compound, symmetry, functional, E_form [eV/atom]
CsMnSbSe3, Cmc21, r2SCAN+rVV10, -0.85
tetragonal Hf₂IrSi₂, P4/mbm, r²SCAN, -1.04
ScRh2B3, Cmcm, r²SCAN, -0.70
rhombohedral BaPt₂CuGa₄, R-3m, r²SCAN, -0.57
monoclinic LiSrNpO₅, C2/c, r²SCAN, -2.83
triclinic C₂₂H₂₀N₂O₁₈U₂, P-1, r2SCAN+rVV10, -0.83
rhombohedral InUI₆, R-3, r2SCAN+U, -0.89
orthorhombic Ca₃C₃Br₂, Cmcm, r²SCAN, -1.06
trigonal Ba₂La₃Ti₃NbO₁₅, P3c1, r²SCAN, -3.50
tetragonal Y₄Ir₃Pd, P4/mmm, r²SCAN, -0.89
Y2Zn, Pnma, r²SCAN, -0.27
orthorhombic BaLuAgTe₃, Cmcm, r2SCAN+rVV10, -1.42